Simulation summary

At the LAK on r2SCAN geometries level, an O atom (bonded to 2 In and 1 Ga; to 3 In and 1 Ga without the defect; 3.29 Å from the defect) at an O vacancy holding one H (charge +1; as H on metal; the missing O was bonded to 2 In, 1 Ga and 1 Zn; nearest metals Zn at 2.1 Å, Ga at 2.2 Å, In at 2.6 Å, In at 2.7 Å and Ga at 3.3 Å) in low-density amorphous InGaZnO4 (4.75 g/cm³) (remark: such values missed their lab check; a learned potential made the glass) shows a C_Q(¹⁷O) of 2.16 MHz.